CoSi<sub>2</sub>, close-packed B-type step (triangular microfacet) on the (111) surface, CaF2 structure, single-trilayer step on unreconstructed (553) vicinal, complete Si/Co/Si terraces of width 14.1 Å, next-to-lowest-energy PBEsol edge termination at the center of the chemical potential window, 4-coordinate Si as its least coordinated site, 1 additional Si per edge repeat compared with bulk plus terraces, evaluated at the 4-coordinate Si (bonds counted up to 2.76 Å) / DFT-PBEsol / outward displacement from the bulk position normal to the vicinal surface 0.02 Å / average change from bulk in the lengths of bonds to neighboring atoms -1.3 %
(100)-oriented AlNi surface (Pm-3m), slab thickness 17.2 Å, surface cell 1×1, ions relaxed, plane spacing d = 1.43 Å at the cut, as-cut terminations Ni and Al, Al side, Ni atom at depth 1.31 Å (outermost atom at 0) / DFT (r2SCAN) (remark: r2SCAN probably overstates the clean faces' magnetism) / outward relaxation relative to the bulk-terminated position 0.06 Å / in-plane shift Δr<sub>∥</sub> from the bulk lattice site 0.00 Å / Bader charge -2.16 e / d<sub>min</sub>(Ni-Al) 2.412 Å
Cu (Fm-3m), [1-12] step on the (110) surface, unreconstructed monolayer-high step modeled by a (5 3 -1) vicinal slab with 4.1 Å terraces, at the Cu site having 8 neighbors within a radius of 3.03 Å / DFT-PBEsol / outward displacement from the bulk position normal to the vicinal surface -0.05 Å / average change from bulk in the lengths of bonds to neighboring atoms -1.2 % / occupied d-band center relative to the Fermi level -2.47 eV